Calculated properties

compound	space group	case	functional	result
Ba3Sc2O6	I4/mmm	-	DFT-r2SCAN	volume 16.8 Å³ per atom
Ru3AuAl4	P4/mmm	(001) surface	DFT-r2SCAN	surface energy 1.39 J/m²